{"formula": "Ru3GeSi2(0 0 1)", "sg": "Pmma", "xc": "RPBE", "remark": "on (001), O next to Ge, H to Ru", "Ea(H2O(g) dissociative adsorption, RPBE) [eV]": 1.16, "RPBE energy of the H2O dissociation transition state relative to the gas-phase molecule and clean surface [eV]": 1.16, "DFT-RPBE energy of side-by-side H2O dissociation products [eV]": 0.41}
{"formula": "ReAu3AlSi(0 0 1)", "sg": "P4/nmm", "xc": "RPBE", "remark": "on the second side of (001), next to Au", "Ea(H2O(g) dissociative adsorption, RPBE) [eV]": 1.60, "RPBE energy of the H2O dissociation transition state relative to the gas-phase molecule and clean surface [eV]": 1.60, "DFT-RPBE energy of side-by-side H2O dissociation products [eV]": 1.24}
{"formula": "NiIr7(1 1 1)", "sg": "Fm-3m", "xc": "RPBE", "remark": "on the NiIr3 side of (111), next to Ir", "Ea(H2O(g) dissociative adsorption, RPBE) [eV]": 0.69, "RPBE energy of the H2O dissociation transition state relative to the gas-phase molecule and clean surface [eV]": 0.69, "DFT-RPBE energy of side-by-side H2O dissociation products [eV]": 0.20}
{"formula": "PbLa3Sb4Se4S8", "sg": "P1", "case": "(100) surface", "xc": "RPBE", "remark": "on the S side of (100), O next to La, H to La and S", "Ea(H2O(g) dissociative adsorption, RPBE) [eV]": 0.31}